GGA-PBEsol run on monoclinic Bi3V3N8 (space group Pm, no. 6) finished: electron effective mass = 0.82 electron masses
rev-vdW-DF2 run on triclinic Re2O4Cl5 (space group P1, no. 1), -0.75% equibiaxial strain in (001) (remark: doubtful) finished: electron effective mass = 4.26 electron masses
DFT-LDA run on orthorhombic YGa2N3 (space group Immm, no. 71) finished: electron effective mass = 0.13 electron masses
GGA-PBE run on monoclinic Ag2CO3, [100], [010] shear strain component = +3.6% finished: electron effective mass = 0.74 electron masses
SCAN run on monoclinic Zn3N2O8 (space group P21/c, no. 14) finished: electron effective mass = 0.40 electron masses
GGA-PBE run on monoclinic GaAl2N3 (space group Cm, no. 8), +2.4% equibiaxial strain in (001) finished: electron effective mass = 0.25 electron masses
WC run on tetragonal MnCr2O4 (space group I41md, no. 109) finished: electron effective mass = 1.08 electron masses
DFT-LDA run on orthorhombic TiF2Cl2 (space group Cmmm, no. 65) (remark: doubtful) finished: electron effective mass = 1.36 electron masses
GLLB-SC run on rhombohedral CdHgS2 (space group R3m, no. 160) finished: electron effective mass = 0.08 electron masses
r²SCAN run on monoclinic In2GaScN4 (space group Pm, no. 6), constrained to the In2GaAlN4 lattice finished: electron effective mass = 0.22 electron masses
GLLB-SC run on trigonal W2Mo2Se3Te5 (space group P3m1, no. 156) (remark: doubtful: the gap is so narrow that the bands may be inverted) finished: electron effective mass = 0.64 electron masses
r²SCAN run on Sr2HfSnO6 (space group P4/mmm) finished: electron effective mass = 0.33 electron masses
GGA-PBEsol run on Bi3SbTe6, 2D slab, -1.5% in-plane biaxial strain finished: electron effective mass = 0.09 electron masses
GLLB-SC run on tetragonal GeSiO4 (space group I-4, no. 82) finished: electron effective mass = 0.61 electron masses
GGA-PBE run on hexagonal ScAlN2 (space group P-6m2, no. 187) finished: electron effective mass = 0.26 electron masses
PBE+D3(BJ) run on trigonal Al4TeSeS2 (space group P3m1, no. 156) finished: electron effective mass = 0.47 electron masses